Calculated properties

| crystal | space group | method | result |
|---|---|---|---|
| CaB4O6F2 | P-1, no. 2 | r2SCAN | rms displacement at 298 K (O, a) 0.079 Å; rms displacement at 298 K (O, b) 0.073 Å; rms displacement at 298 K (O, c) 0.164 Å; rms displacement at 298 K (F, a) 0.171 Å; rms displacement at 298 K (F, b) 0.157 Å; rms displacement at 298 K (F, c) 0.112 Å |
| ordered Ba0.5Sr0.5TiN2 | P4mm, no. 99 | r2SCAN | rms displacement at 298 K (N, c) 0.091 Å; rms displacement at 298 K (N, perpendicular to c) 0.081 Å |
| NbO2 | P-1 | r2SCAN | rms displacement at 298 K (Nb, a) 0.068 Å; rms displacement at 298 K (Nb, b) 0.060 Å; rms displacement at 298 K (Nb, c) 0.063 Å; rms displacement at 298 K (O, a) 0.078 Å; rms displacement at 298 K (O, b) 0.079 Å; rms displacement at 298 K (O, c) 0.077 Å |
| YVS3 | Pnma | r2SCAN | rms displacement at 298 K (Y, a) 0.078 Å; rms displacement at 298 K (Y, b) 0.102 Å; rms displacement at 298 K (Y, c) 0.099 Å; rms displacement at 298 K (V, a) 0.084 Å; rms displacement at 298 K (V, b) 0.080 Å; rms displacement at 298 K (V, c) 0.084 Å |